Formula  Space group  Case  Method  Remark  Result
OH- and H-passivated Ge(100)-2×1 (one of each per dimer, OH lining one side of the row and H the other)  -  C atom (in C4H13N2Si; bonded to 3 H and N; one of 4 alike) of the adsorbed product of the step O-H* + SiH(NMe2)3 → O-SiH(NMe2)2* + HNMe2, surface coverage 0.78 nm⁻²  r2SCAN ΔSCF on r2SCAN+rVV10 geometries  not checked against measurements; the product may have lower forms  core-level C 1s binding-energy shift (relative to C bonded to 3 H and N in gaseous SiH(NMe2)3) -0.54 eV; initial-state part of the C 1s shift (relative to C bonded to 3 H and N in gaseous SiH(NMe2)3) 0.49 eV; final-state (screening) part of the C 1s shift (relative to C bonded to 3 H and N in gaseous SiH(NMe2)3) -1.03 eV
the gas-phase ligand exchange Pt(CH3)2F4 + Al(CH3)3 → Pt(CH3)3F3 + Al(CH3)2F  -  -  ωB97X-D3(BJ)  -  Al-F distance (new bond in the second product) 1.67 Å; Al-F Mayer bond order (new bond in the second product) 1.06; Hirshfeld charge on the Al in the second product 0.65 e
amorphous In-Zn mixed oxide with a molar In-to-Zn ratio of 2:1  -  Zn atom (bonded to 5 O at 2.02 to 2.24 Å), melt-quench model no. 8, without defects  DFT-r2SCAN  such values missed their lab check; a learned potential made the glass  quadrupole coupling C_Q of ⁶⁷Zn -14.4 MHz; field-gradient asymmetry η 0.76
isolated Ni adatom on Rh(111) under 3% biaxial compressive strain  -  -  DFT-PBEsol  functionals disagree on its spin  distance to the nearest Rh atom (at the easiest hop's saddle) 2.31 Å; height above the clean surface's outermost atom (at the easiest hop's saddle) 1.86 Å; Bader charge (at the easiest hop's saddle) 0.19 e; magnitude of its Hirshfeld spin moment (at the easiest hop's saddle) 0.00 μB
oxygen interstitial near the heterointerface of an amorphous HfO<sub>2</sub> film on amorphous In<sub>3</sub>GaZn<sub>2</sub>O<sub>8</sub>  -  at a depth of 4.3 Å in amorphous In<sub>3</sub>GaZn<sub>2</sub>O<sub>8</sub> from interface 2, first shell of 2 In + 2 Zn for defect charge +2 and 3 In + 1 Zn for -2  DFT-HSE06  one site in one model; a metastable level; the glass itself may hold the carrier; the defect moves or rebonds away from this site; this method missed its lab check; includes rebonding  mass-weighted displacement ΔQ between the charge states (+1/0) 22.9 amu^½ Å
the aqueous cleavage of the In-O bond of In(OH)2(H2O)-OIn(OH)2(H2O) (a cluster model of In2O3) by NH2OH (by its O)  -  3 further explicit waters, etchant at 1 mol/L, an alternative to the lowest path found, a path on which the metal first binds the new group  ωB97M-V/SMD//B3LYP-D4  this method missed its lab check; the metal has fewer neighbors than in many solids, so may react far more easily than its film; the metal may hold too few waters; ωB97M-V's barriers on metals are below measured ones; forms with a further bridge, which can be much lower, were left out  Gibbs energy barrier at 25 °C (largest rise from the reactants or any minimum reached first) 43.7 kJ/mol
amorphous Ga-Zn mixed oxide with a molar Ga-to-Zn ratio of 1:5  -  O atom (bonded to 1 Ga and 3 Zn; 4.00 Å from the defect) at interstitial H (charge -1; as H on metal; nearest metals Zn at 1.7 Å, Zn at 1.7 Å, Zn at 2.2 Å, Zn at 2.8 Å and Zn at 3.4 Å)  LAK on r2SCAN geometries  such values missed their lab check; a learned potential made the glass; usually not the lowest form at this charge  quadrupole coupling C_Q of ¹⁷O 1.59 MHz
the reaction Al(CH3)2Cl* → Al(CH3)2* + Cl* on Al/Rh-terminated RhAl(110) precovered with 15.8 Rh per nm²  -  1.01 nm² cell  rev-vdW-DF2  this method missed its lab check on clean surfaces' barriers  energy of the transition state relative to the gas-phase reactant -2.21 eV; energy of the transition state less that on the clean surface, both relative to the gas -0.67 eV
hydrogen interstitial near the heterointerface of an amorphous Al<sub>2</sub>O<sub>3</sub> film on amorphous Si<sub>3</sub>N<sub>4</sub>  -  0.5 Å inside a-Al<sub>2</sub>O<sub>3</sub> from interface 2, coordinated by 1 O (q = +1) or 2 Al (q = -1)  DFT-HSE06  one site in one model; a metastable level; the H stays a proton, with its electrons on the stack's own atoms; its depth differs with its charge; this method missed its lab check  transition level above valence band of amorphous Al2O3 (0/-1) 3.36 eV; transition level below conduction band of amorphous Al2O3 (0/-1) 2.08 eV
elementary step Cu(CH<sub>3</sub>NC(CH<sub>3</sub>)NCH<sub>2</sub>)* -> Cu* + CH<sub>3</sub>NC(CH<sub>3</sub>)NCH<sub>2</sub>* over Al/Cu-terminated η2-CuAl(001), axis setting b < c < a  -  -  harmonic transition-state theory on r2SCAN+rVV10//rev-vdW-DF2  the same calculation in rev-vdW-DF2 missed its lab check on barriers  log10 of the forward rate constant in s⁻¹ (200 °C) 3.2; log10 of the forward rate constant in s⁻¹ (300 °C) 4.9; log10 of the forward rate constant in s⁻¹ (400 °C) 6.1; log10 of the backward rate constant in s⁻¹ (300 °C, per site at unit coverages) 5.4
AlN(0001) with 75% F coverage relative to the top-layer Al sites  -  F atom (bonded to 2 Al of the surface) of reacted CF2 (split into C (on Al and N) and 2 × F (on Al)), surface coverage 1.00 nm⁻²  r2SCAN on r2SCAN+rVV10 geometries  the slab has an unscreened polarization field; other products may be lower  Bader charge of F (ground state) -0.93 e; Bader charge of F (with the core hole, counting its charge) -0.11 e; adsorbate's gain of Bader electrons with the core hole (which overstates the charge transfer) 0.17
the reaction CuI* → Cu* + I* on Al-terminated θ-CuAl2(001) precovered with 15.7 Al per nm²  -  1.46 nm² cell  harmonic transition-state theory on rev-vdW-DF2  this method missed its lab check on clean surfaces' barriers; the surface itself rearranges; an adsorbed state may be short-lived  log10 of the backward rate constant in s⁻¹ (300 °C, per site at unit coverages) 10.5
bare (100) facet of TaC  -  etch step CCl4(g) → CCl3 (on 2 Ta) + Cl (on 1 Ta), where the CCl3 is held only through its Cl, with no bond from its C to the surface (CCl4 breaking its C-Cl bond), periodic surface cell, 1.29 nm² in area  r2SCAN+rVV10  not checked against measurements; no saddle was found  activation barrier (from the start of the path) 0.00 eV
(10-10)-oriented β-Si<sub>3</sub>N<sub>4</sub> with surface concentrations of 4.5 × 10¹⁴ NH<sub>2</sub>/cm² and 4.5 × 10¹⁴ NH/cm²  -  B atom (bonded to 3 Cl, and to N of the surface) of intact adsorbed BCl3, surface coverage 0.76 nm⁻²  HSE06 ΔSCF on r2SCAN+rVV10 geometries  not checked against measurements  core-level B 1s binding-energy shift (relative to B bonded to 3 Cl in gaseous BCl3) -2.98 eV
4H-SiC  P6<sub>3</sub>mc, hexagonal  Al–As complex (Al<sub>Si</sub>–As<sub>Si</sub>), 4H polytype, charge 0, on the Si site with 4 C at 1.89 to 1.90 Å and the Si site with 4 C at 1.88 to 1.89 Å, atom: As with 4 C at 1.89 to 1.93 Å, part of the defect  PBEsol ΔSCF on r2SCAN geometries  such values missed their lab check  core-level As 3d binding-energy shift (relative to As on Si's site at charge +1) -0.47 eV
glassy SrTiO<sub>3</sub>  -  reaction Sr-O + HCl → Sr-Cl + H-O of one molecule with one Sr-O bond, attack at Sr in 7-fold O coordination, breaking a typical 2.59 Å bond to O, which has 1 Ti and 3 Sr nearest neighbors and bond angles of 89°, 97° and 110° with that bond  r2SCAN on r2SCAN+rVV10 geometries  the same calculation in r2SCAN+rVV10 missed its lab check on reaction energies; a learned potential made the glass; other bonds change too; the search is unsure in glasses with a metal; the molecule falls apart with no barrier; includes a lasting rearrangement of the glass  reaction energy (from the free gas and the empty glass, negative if favourable) -0.05 eV